Calculated properties

When K2FeF6 (I4/mmm) is calculated with r2SCAN+U, the formation energy is -2.7 eV per atom. We ran r2SCAN+rVV10 on La2InBi4 (P-4m2) and found that its mean energy of a set of vacancies is 0.66 eV. When the (102) surface of TaMnPt2 (I4/mmm) is calculated with r²SCAN, the work function is 4.1 eV. We ran r2SCAN+rVV10 on the (111) surface of Th2In (I4/mcm) and found that its surface energy is 1.4 J/m². When the (001) surface of Y2Cu2In (P4/mbm) is calculated with r²SCAN, the surface energy is 1.4 J/m². When the (109) surface of Fe5Ni4 (I4/mmm) (slab: large) is calculated with r²SCAN, the adsorption energy of H by r2SCAN is -0.74 eV, the adsorption energy of CO by r2SCAN is -1.697 eV and the adsorption energy of H less that of CO by r2SCAN is 0.96 eV. When the (100) surface of half-Heusler ZrPdSn is calculated with r²SCAN, the surface energy is 1.7 J/m². When the (101) surface of SmBi3O4Cl4 (P4mm) is calculated with r²SCAN, the surface energy is 0.6 J/m². We ran r²SCAN on Ba7Sr8NbO16 (R-3m) and found that its density is 5.67 g/cm³, its energy above competing phases is 121 meV/atom and its cohesive energy is 5.25 eV/atom. We ran r²SCAN on BaAs2P (C2/m) and found that its density is 4.82 g/cm³ and its energy above competing phases is 9 meV/atom. When Ga3AlP4 (P-43m) is calculated with r2SCAN+rVV10, the formation energy is -0.6 eV per atom. When Mg4Mo2O9 (P-3c1) is calculated with r2SCAN+rVV10, the bulk modulus is 169 GPa.